Calculated properties

Compound, System, Functional, Remark, Result
amorphous SiO₂ slab with an areal density of 4.1 OH per nm², "etch step (*O)2SiF2 + HF(g) → (*O)SiF3 + *OH (HF breaking the Si-O back bond; once the site has reacted with 1 HF), at a site where one Si atom starts bonded to F at 1.57, F at 1.58, O at 1.59, O at 1.61 Å, 1.45 nm² cell", RPBE//r²SCAN+rVV10, "r2SCAN+rVV10 missed its lab check on barriers; one patch of a glass that a learned potential made; one site of one small amorphous model; the surface is metastable, as it has a lower form", activation barrier (from the adsorbed state) 1.41 eV; transition-state energy (relative to the separated reactants) 1.13 eV; reverse barrier 1.62 eV
Si(001) 2×1 surface without co-adsorbates, "reaction H* + H* → H2(g) (recombinative desorption) at the two atoms of one dimer (Si-H and Si-H), 2.36 nm² cell", HSE06-D3(BJ)//r²SCAN+rVV10, r2SCAN+rVV10 missed its lab check on barriers, activation barrier 2.43 eV; reverse barrier (from the adsorbed products) 0.49 eV